{"formula": "gas-phase reaction ZnEt2 + NH3 → ZnEt(NH2) + C2H6", "xc": "r2SCAN-D4//PBE0-D3(BJ)", "remark": "not checked against measurements; the barrier from the reactants' complex may be much higher", "apparent enthalpy barrier of the single step at 298 K, relative to infinitely separated reactants [kJ/mol]": 91.0}